At the TASK level, tetragonal Ga4 Ge1 Se4 in I-4, No. 82 shows a calculated E_gap of 2.5 eV.
At the DFT-HSE06 level, monoclinic Ba1 O5 Sr4 in C2/m, No. 12 shows a calculated E_gap of 4.4 eV.
At the DFT-r2SCAN level, anatase-type ZrO2 in I41/amd shows a calculated E_gap of 4.5 eV. In the lab, ZrO2 (phase not stated) shows a band gap of 5.8 eV (indirect).
At the an optimally tuned hybrid with spin-orbit coupling level, LiYF4 in P4/nbm shows a calculated E_gap of 12.8 eV. When LiYF4 (I41/a) is measured, the band gap is 10.5 eV.
At the evGW0 level, orthorhombic Al1 As3 Mg1 Si1 in C222_1, No. 20 shows a calculated E_gap of 2.3 eV.
At the DFT-r2SCAN level, rhombohedral Ba1 O3 S1 in R3m, No. 160 shows a calculated E_gap of 4.1 eV.
At the DFT-HSE06 level, orthorhombic Ge2 Mg5 N6 in Pmma, No. 51 shows a calculated E_gap of 2.7 eV.
At the G0W0 with spin-orbit coupling level, monoclinic Al1 Ge1 H4 N1 O4 in Cc, No. 9 shows a calculated E_gap of 7.3 eV.